## mercury sulfide (P42/mnm)
r2SCAN meta-GGA results
lattice constant a: 7.199 Å
lattice constant c: 4.220 Å

## BaLaZnNbO6 (P1)
DD-RSH-CAM+SOC results
calculated widest gap near the Fermi level: 6.227 eV
calculated gap between filled and empty levels: 6.227 eV